At the r2SCAN+rVV10 level, polar orthorhombic (Pca21) Hf0.5Zr0.5O2 with Ce on 6.25% of the cation sites ((111) film at +3% biaxial strain, one quasi-random Hf15Zr15Ce2O64 cell, uniform polarization reversal with oxygen crossing the cation planes, through Pbcm) shows a volume per cation at the transition state of 34.56 Å³ and a calculated E_g (at the transition state) of 2.21 eV.

According to r2SCAN+rVV10, polar orthorhombic (Pca21) ZrO2 with Mg on 3.12% of the cation sites and compensating vacancies on 1.56% of the O sites ((001) film at -3% biaxial strain, one quasi-random Zr31MgO63 cell, lowest unconstrained path found for polarization reversal in 32 formula units) has a volume per cation at the transition state of 32.61 Å³ and a calculated E_g (at the transition state) of 4.01 eV.

At the r2SCAN+rVV10 level, rock salt AlN with Si on 18.8% of the cation sites and compensating vacancies on 6.25% of the cation sites (stress-free, one quasi-random Al36Si9N48 cell) shows a volume per cation of 16.06 Å³.

According to r2SCAN+rVV10, polar orthorhombic (Pca21) ZrO2 with Ti on 6.25% of the cation sites ((001) film at 0% biaxial strain, one quasi-random Zr30Ti2O64 cell, uniform polarization reversal with oxygen crossing the cation planes, through Pbcm) has a volume per cation at the transition state of 32.85 Å³ and a calculated E_g (at the transition state) of 3.55 eV.